DFT results

Compound  Symmetry  System  Theory  Remark  Result
F_O defect in a-In-Ga-Zn-O with a cation ratio of In:Ga:Zn = 1:3:6  -  -  HISS  a learned potential made the glass; not checked against measurements  standard deviation over sites of the reaction energy of filling the O vacancy (from ½F2, charge 0 when empty and +1 when filled, Fermi level at the conduction band minimum) 0.39 eV; standard deviation over sites of the reaction energy of filling the O vacancy (from ½F2, charge +2 when empty and +1 when filled, Fermi level at the conduction band minimum) 0.42 eV
gas-phase reaction Zn(allyl)Me → ZnMe + allyl  -  -  ωB97M(2)//PBE0-D3(BJ)  not checked against measurements  bond dissociation enthalpy at 298 K 247.4 kJ/mol
the reaction CH2CC* + O* → CHCC* + OH* on Ir(211)  -  -  rev-vdW-DF2  this method missed its lab check  activation barrier from the separately adsorbed reactants 2.08 eV
Al<sub>3</sub>Ru<sub>2</sub>  I4/mmm  N<sub>i</sub>  LAK + defect scattering theory  not checked against measurements  residual resistivity in the dilute limit (averaged over directions) 41.4 μΩ cm per at.%